We ran HSE06+D3(BJ) on AuPS₂ in Pm, No. 6 and found that its theoretical electronic band gap is 1.48 eV.